InSe (indium selenide) (space group C2/m, #12), (100) plane strained biaxially by -1.5% | PET-MAD-S 1.6+D3(BJ) (machine-learned potential) (remark: doubtful: it relaxed to a cell whose proportions differ from the given one's by over 8%) | energy relative to the unstrained cell 2.273 meV/atom | mean in-plane stress, positive in tension -0.899 GPa
GaAs (gallium arsenide), +3% axial strain in the [001] direction | GFN1-xTB (tight binding) | energy relative to the unstrained cell 3.841 meV/atom | uniaxial stress, positive in tension 1.760 GPa
AlBP2 (space group Pmn21), +2.4% uniaxial strain along [001], other dimensions held | PBEsol | energy relative to the unstrained cell 6.025 meV/atom | uniaxial stress, positive in tension 5.139 GPa
delafossite AgInO2, (11-20) biaxial strain, ε_∥ = +1.6%, ε_⊥ = 0 | r²SCAN | energy relative to the unstrained cell 7.253 meV/atom | mean in-plane stress, positive in tension 4.977 GPa
NbO (niobium oxide) (space group Pm-3m, #221), +1% axial strain in the [111] direction | PET-OMat-S (machine-learned potential) | energy relative to the unstrained cell 1.053 meV/atom | uniaxial stress, positive in tension 2.552 GPa
Mg2Cd3S4Se (space group R3m, #160), (10-10) plane strained biaxially by -0.75% | MACE-MPA-0 (machine-learned potential) | energy relative to the unstrained cell 0.635 meV/atom | mean in-plane stress, positive in tension -0.523 GPa
CaPb2SnTe4 (calcium lead tin telluride) (space group P2/m, #10), +1.2% axial strain in the [001] direction | WC | energy relative to the unstrained cell 0.644 meV/atom | uniaxial stress, positive in tension 0.538 GPa
Mg3ZnO4 (space group Pmmm), -1% uniaxial strain along [010] | rigid-ion Morse (force field) | energy relative to the unstrained cell 0.743 meV/atom | uniaxial stress, positive in tension -2.582 GPa
AlB3N4 (space group Cm), +1.6% uniaxial strain along [100], other dimensions held | vdW-DF-C09 | energy relative to the unstrained cell 1.346 meV/atom | uniaxial stress, positive in tension 3.111 GPa
Cd4Zn3S6Se (space group R3m), +1% biaxial strain in the (0001) plane, other dimensions held | SevenNet-l3i5 (machine-learned potential) | energy relative to the unstrained cell 1.810 meV/atom | mean in-plane stress, positive in tension 1.181 GPa
cristobalite-type BAsO4, (110) biaxial strain, ε_∥ = +2.4%, ε_⊥ = 0 | r²SCAN | energy relative to the unstrained cell 5.328 meV/atom | mean in-plane stress, positive in tension 3.546 GPa
H2CdO2 (space group Cm, #8), (001) plane strained biaxially by +3% | r²SCAN | energy relative to the unstrained cell 3.161 meV/atom | mean in-plane stress, positive in tension 1.595 GPa
Ga2Se2S (space group Cm, #8), (100) plane strained biaxially by -4.5% | r2SCAN+D3(BJ)-ATM | energy relative to the unstrained cell 45.56 meV/atom | mean in-plane stress, positive in tension -6.613 GPa
antiperovskite Mn4N (space group Pm-3m), +1% uniaxial strain along [001] | PET-OMat-S (machine-learned potential) | energy relative to the unstrained cell 1.010 meV/atom | uniaxial stress, positive in tension 3.186 GPa
KInS (potassium indium sulfide) (space group P2_1/m, #11), (001) plane strained biaxially by +2% | PBEsol | energy relative to the unstrained cell 1.837 meV/atom | mean in-plane stress, positive in tension 0.489 GPa
GaAl2N3 (gallium aluminum nitride) (space group P-3m1, #164), under +1.2% shear between [0001] and [1-100] | PBEsol | energy relative to the unstrained cell 0.641 meV/atom | shear stress 1.951 GPa
SnGe6Si (space group I-4, #82), (001) plane strained biaxially by +1% | SevenNet-0 (machine-learned potential) | energy relative to the unstrained cell 0.817 meV/atom | mean in-plane stress, positive in tension 0.534 GPa
h-BN, (0001) plane strained biaxially by +2.4% | LDA | energy relative to the unstrained cell 32.16 meV/atom | mean in-plane stress, positive in tension 24.96 GPa
MgCu4P2 (magnesium copper phosphide) (space group P4_2/mnm, #136), (001) plane strained biaxially by -1.6% | SevenNet-0 (machine-learned potential) | energy relative to the unstrained cell 2.788 meV/atom | mean in-plane stress, positive in tension -2.118 GPa
LiNbO3-type ZnTiO3 (space group R3c), -1.6% uniaxial strain along [1-100] | rigid-ion Morse (force field) | energy relative to the unstrained cell 2.381 meV/atom | uniaxial stress, positive in tension -4.759 GPa
Sr2AsCl (space group R-3m, #166), (0001) plane strained biaxially by +2% | PBEsol | energy relative to the unstrained cell 4.797 meV/atom | mean in-plane stress, positive in tension 1.248 GPa
Pb4SiGe3 (space group P3m1), -1.5% biaxial strain in the (10-10) plane | SevenNet-0 (machine-learned potential) | energy relative to the unstrained cell 1.480 meV/atom | mean in-plane stress, positive in tension -0.432 GPa
beta-SrGeP2O8, -1% axial strain in the [010] direction | PBEsol | energy relative to the unstrained cell 0.848 meV/atom | uniaxial stress, positive in tension -2.227 GPa
Ta-V-Ga compound TaVGa (space group Imma, #74), (100) plane strained biaxially by +1% | MACE-MPA-0 (machine-learned potential) | energy relative to the unstrained cell 2.985 meV/atom | mean in-plane stress, positive in tension 3.063 GPa
tetragonal SiS2 (space group I-42d), +0.75% uniaxial strain along [110] | AM05 | energy relative to the unstrained cell 0.100 meV/atom | uniaxial stress, positive in tension 0.185 GPa
GeSi3 (space group P-4m2, #115), (001) plane strained biaxially by +1.5% | rSCAN | energy relative to the unstrained cell 4.965 meV/atom | mean in-plane stress, positive in tension 2.510 GPa
MgCu2In2S5 (space group Cm), +3% biaxial strain in the (010) plane | PBEsol | energy relative to the unstrained cell 13.82 meV/atom | mean in-plane stress, positive in tension 3.443 GPa
zinc-blende ZnS, under +4.5% shear between [110] and [001] | PBEsol | energy relative to the unstrained cell 5.920 meV/atom | shear stress 2.178 GPa
GaAlNP (space group P3m1), +4.5% uniaxial strain along [0001] | MACE-MPA-0+D3(BJ) (machine-learned potential) | energy relative to the unstrained cell 15.94 meV/atom | uniaxial stress, positive in tension 7.427 GPa
CsRbK2Au2Sb2 (space group Pm, #6), (001) plane strained biaxially by -0.5% | PET-MAD-S 1.6 (machine-learned potential) | energy relative to the unstrained cell 0.168 meV/atom | mean in-plane stress, positive in tension -0.118 GPa
Cs2GeCl5Br (space group I4mm, #107), +1.6% axial strain in the [110] direction | PBEsol | energy relative to the unstrained cell 0.304 meV/atom | uniaxial stress, positive in tension 0.202 GPa
Sr3Sc2O6 (strontium scandium oxide) (space group I4/mmm, #139), (001) plane strained biaxially by -2.4% | vdW-DF3-opt1 | energy relative to the unstrained cell 13.71 meV/atom | mean in-plane stress, positive in tension -6.173 GPa